Calculated properties

revPBE+D3(BJ) gives Al2GaAs3 in P3m1, trigonal ((0001) in-plane biaxial strain of +1.5%) an energy relative to the unstrained cell of 5.003 meV/atom and a mean in-plane stress, positive in tension of 2.375 GPa.

PBEsol gives MnTe in P6_3/mmc, hexagonal (at 1 GPa) a mean Fermi velocity of 3.212 10⁵ m/s and a largest spin moment on one atom of 3.658 μB. In experiments on MnTe (NiAs type, P63/mmc) at ambient pressure, the ordered moment is 5 μB (for Mn).

PBEsol predicts that GaBP2 in P-4m2 (-1% biaxial strain in the (001) plane) (remark: doubtful: the gap is so narrow that the bands may be crossed or inverted) has a theoretical band gap of 0.08 eV.

PBEsol predicts that NiPt7 in P2/m, monoclinic has a shortest distance from Ni to its first shell of neighbours of 2.655 Å and a longest distance from Ni to its first shell of neighbours of 2.745 Å.